First-principles data

1. Ta(110)/wz-Al0.67Sc0.33N(0001)/Ta(110) heterostructure under short-circuit conditions, 8 cation planes thick, ordered alloy with zigzag chains of the rarer cation, bcc Ta strained to fit the film, single domain: r2SCAN+rVV10 (remark: not checked against measurements; the electrode is strained by up to 5.2%; an interface reacted) out-of-plane polarization in the film's middle as a share of the bulk's 101 %
2. a shorted capacitor of polar (Pca21) Hf0.5Zr0.5O2 (001) between CoSi2(110) electrodes, 8 cation planes thick, ordered alloy, fluorite-type CoSi2 strained to fit the film, abrupt single-domain model, polarization counted from cubic fluorite: r2SCAN+rVV10 (remark: not checked against measurements) out-of-plane polarization in the film's middle as a share of the bulk's 110 %
3. shorted metal-ferroelectric-metal structure of Pca2_1 Hf0.5Zr0.5O2(111) with Ru(0001) as top and bottom electrodes, 6 cation planes thick, ordered alloy, hcp Ru strained to fit the film, abrupt single-domain model, polarization counted from cubic fluorite, with W in place of all the outermost cations and 1 O added for each outermost cation at its top interface, polarized away from the top interface: r2SCAN+rVV10 (remark: not checked against measurements; the film became distorted at an interface) out-of-plane polarization in the film's middle as a share of the bulk's 109 %
4. shorted metal-insulator-metal capacitor with CoSi2(110) electrodes and a wurtzite AlN(0001) dielectric, 8-cation-layer film, CaF2-type CoSi2 strained to the film lattice, abrupt monodomain model: r2SCAN+rVV10 (remark: not checked against measurements) out-of-plane polarization in the film's middle as a share of the bulk's 102 %